Calculated properties

Formula; System; Functional; Remark; Apparent barrier along the proposed path, referenced to the gas-phase reactant [eV]
the reaction Si2Cl6* → SiCl2SiCl3* + Cl* on Si-terminated NbSi2(10-12) precovered with 6.5 CH3 per nm²; 1.53 nm² cell; optB88-vdW//rev-vdW-DF2; "the same calculation in rev-vdW-DF2 missed its lab check on clean surfaces' barriers; the surface itself rearranges; the layer rearranges into a higher form than its reference, and a lower one may exist; may include a further rebuilding of the surface; any barrier to entering the layer is left out; no saddle, and the path may rise further"; 0.91